Calculated properties

Compound  Space group  Theory  Remark  Energy of formation [eV/atom]
MnFePd₃Ni₃  P4mm  DFT (PBEsol)  -  -0.1
GeReS2Se2  P3m1  SevenNet-0 (machine-learned potential)  doubtful: it includes the strain energy of another functional's geometry  -0.2
PtNi3TiSi  P3m1  SevenNet-l3i5 (machine-learned potential)  -  -0.5
Ca₃PbF₈  Pm-3m  DFT (PBE)  -  -3.5